Simulation summary

Calculations on a Zn atom (bonded to 4 O and 1 H; to 4 O without the defect; 1.72 Å from the defect) at an O vacancy holding two H (charge 0; as two H on metals; the missing O was bonded to 1 Ga and 3 Zn; nearest metals Zn at 1.7 Å, Zn at 1.9 Å, Zn at 2.5 Å, Ga at 3.1 Å and In at 3.4 Å) in InGaZnO4 in the amorphous state with HSE06 on r²SCAN geometries (remark: such values missed their lab check; a learned potential made the glass) yield a quadrupole coupling C_Q of ⁶⁷Zn of 22.1 MHz.

With HSE06 on r²SCAN geometries, we obtain for a Zn atom (bonded to 4 O at 1.97 to 2.06 Å) in amorphous In-Zn-O with In:Zn = 1:3 (non-defective cell, melt-quench realization 4) (remark: such values missed their lab check; a learned potential made the glass) a quadrupole coupling C_Q of ⁶⁷Zn of 35.7 MHz.

Calculations on a Zn atom (bonded to 4 O at 1.91 to 2.05 Å) in amorphous In-Ga-Zn oxide (In:Ga:Zn = 1:3:6) (defect-free, quenched sample 3) with r2SCAN meta-GGA (remark: such values missed their lab check; a learned potential made the glass) yield a quadrupole coupling C_Q of ⁶⁷Zn of 18.8 MHz and a field-gradient asymmetry η of 0.73.

With HSE06 on r²SCAN geometries, we obtain for a Zn atom (bonded to 4 O; 2.56 Å from the defect) at interstitial H (charge +1; as a hydroxyl; nearest metals Zn at 2.4 Å, Zn at 2.6 Å, In at 2.6 Å, In at 2.8 Å and In at 3.0 Å) in amorphous In-Zn oxide (In:Zn = 1:1) (remark: such values missed their lab check; a learned potential made the glass; the sign means little, as η is near 1) a quadrupole coupling C_Q of ⁶⁷Zn of -30.4 MHz.